| formula | symmetry | system | functional | remark | result |
|---|---|---|---|---|---|
| an adlayer of atomic C on Al-terminated Al3Ti(110) | - | 1.4 nm² cell | rev-vdW-DF2 | not checked against measurements; the surface itself rearranges; lies above a mixture of thinner and denser layers in rev-vdW-DF2 | average formation energy per adsorbate with respect to CH₄ and H₂ gases, 2.1 adsorbates/nm² 2.05 eV; average formation energy per adsorbate with respect to CH₄ and H₂ gases, 4.3 adsorbates/nm² 1.83 eV |
| Sr-doped tetragonal (P42/nmc) HfO₂ with Sr on 3.12% of cation sites and compensating vacancies on 1.56% of O sites | - | clamped to the polar phase's (111) plane at +1% biaxial strain, in its own lowest orientation, one quasi-random Hf31SrO63 cell | r2SCAN | the same calculation in r2SCAN+rVV10 missed its lab check; the tetragonal cell is distorted, and is tetragonal only on average | direction-averaged clamped-strain static permittivity 27.7; out-of-plane static permittivity at fixed strain, fourfold axis about 55° from the film normal 24.1; minimum principal static dielectric constant (clamped, constant strain) 21.0; intermediate principal clamped static permittivity ε^S 26.1; highest principal static relative permittivity at constant strain 36.0 |
| electron-induced loss of a singly charged chlorine cation from gas-phase SnCl₂Br₂ leaving neutral SnClBr₂ and 2 free electrons | - | - | r²SCAN-D4//ωB97X-D3(BJ) | not checked against measurements | 0 K thermochemical threshold energy 16.44 eV |
| removal of the CH₃C(CH₂)(CH₃)N ligand from adsorbed Mo(CH₃C(CH₂)(CH₃)N) on Mo(321) to form Mo* + CH₃C(CH₂)(CH₃)N* | - | - | RPBE//rev-vdW-DF2 | this method puts whole depositions too far uphill | energy change of the surface reaction, each species adsorbed on its own -0.22 eV |
| Cl substituting for Ni at the Σ5 (310)[001] symmetric tilt grain boundary in NiAl with the CsCl structure | - | substituting for Ni 1.3 Å from the boundary plane, one solute atom per 0.78 nm² | r2SCAN | not checked against measurements; the solute relaxes over 1 Å off that site | energy of the segregated solute minus that of the solute on a substitutional site in bulk NiAl -1.20 eV |
| gas-phase reaction TiCl3(StBu) → TiCl3(SH) + Me2C=CH2 | - | - | ωB97M-V | - | modulus of the imaginary harmonic frequency of the transition structure 114 1/cm; transition-state C-H bond length (bond being broken) 1.157 Å; transition-state S-C bond length (bond being broken) 3.394 Å; transition-state S-H bond length (bond being formed) 2.325 Å |
| adsorbed cyclo[C(C(C)(CH₂))CH(O)CHC(C)CHCH] on the Ru(0001) surface | - | - | rev-vdW-DF2 | this method missed its lab check | formation energy w.r.t. CH₄(g) + H₂O(g) + H₂(g) 9.67 eV |
| gas-phase electron-impact dissociative ionization e + Mo(NH₂)₄ → Mo(NH₂)₃⁺ + NH₂ + 2e | - | - | ωB97M-V//ωB97X-D3(BJ) | not checked against measurements | 0 K thermochemical threshold energy 9.75 eV |
| non-crystalline SiO₂ carrying 4.1 OH per nm² of surface | - | O atom (in C2H4O; bonded to C, and to Si of the surface; accepting an H bond from O) of reacted MeCHO (inserted into a surface Si-O bond), coverage 0.69 per nm² | r²SCAN ΔSCF on r²SCAN+rVV10 geometries | its lab check passed, but had no case like this; one small patch, and a learned potential made the glass; the surface is metastable, as it has a lower form; other products may be lower | O 1s core ionization energy (relative to the vacuum level of the surface with no adsorbate, calibrated using one experimental peak) 538.38 eV; ΔBE(O 1s) vs. the substrate peak 0.17 eV; initial-state contribution to the O 1s core-level shift relative to the substrate peak 0.23 eV; O 1s core-level shift from the substrate line (final-state part only) -0.06 eV |
| gas-phase ligand exchange WH2Cp2 + AlCl3 → WHCp2Cl + AlHCl2 | - | - | transition-state theory with Eckart tunneling on r²SCAN-D4//ωB97X-D3(BJ) | not checked against measurements; the pair may be trapped as a complex | log10 k_HPL at 100 °C (k in cm³/molecule/s) -20.9; log10 k_HPL at 200 °C (k in cm³/molecule/s) -19.4; log10 k_HPL at 300 °C (k in cm³/molecule/s) -18.7; log10 k_HPL at 400 °C (k in cm³/molecule/s) -18.2 |
| nickel silicide NiSi | Pnma, No. 62 | freestanding (100) thin film (t = 0.77 nm), 12 atomic layers, both faces Si-terminated and cut 0.87 Å above the next Ni layer, with 5.4 F atoms/nm² adsorbed in an ordered layer on the top face | PBEsol on rescaled r²SCAN geometries | - | DOS at EF per conductor atom 0.487 states/(eV atom) |
| bare Al(111) | - | C atom (bonded to 3 H and C; one of 2 alike) of intact adsorbed ZnEt2, coverage 0.91 per nm² | PBEsol ΔSCF on r²SCAN+rVV10 geometries | its lab check passed, but had no case like this; at best metastable, as a reacted form is lower | binding energy of the C 1s photoemission line (zero at the Fermi level, calibrated using one measured line) 284.53 eV |